DFT results

Al2CS (space group Cm), neutral Al vacancy (3-fold site), under -1.6% of biaxial strain in the (11-20) plane (on the ordered crystal's own axes), 32-atom cell, from the pure elements by SevenNet-l3i5+D3(BJ) (machine-learned potential) => defect formation energy 6.67 eV
MoWO6 (space group P4mm), neutral W-on-Mo antisite, 32-atom cell, from the pure elements by PBE (remark: doubtful: it includes the strain energy of another functional's geometry) => defect formation energy -0.94 eV